formula, space group, method, bulk modulus [GPa]
LiMg2AlF8, P-421m, r²SCAN, 87